Formula & Functional & Interfacial energy per unit area (γ_int) [J/m²] \\
\hline
Nb₅Si₃ contact on AlSb(110) & r2SCAN & 1.31 \\
Sb contact on AlP(001) & r2SCAN & 0.92 \\
Pd₂Ga contact on GaN(0001) & r2SCAN & 1.66 \\
IrSi contact on Si(100), with segregated B & r2SCAN & 1.25 \\
Mo₃S₄ contact on β-Ga₂O₃(001) & r2SCAN & 1.03 \\
AuZn contact on AlN(101̄0) & r2SCAN & 1.61 \\
NbGe₂ contact on ZnS(110) & r2SCAN & 1.02 \\
Er₂Pt contact on Ga₂AsP(001) & r2SCAN & -1.04 \\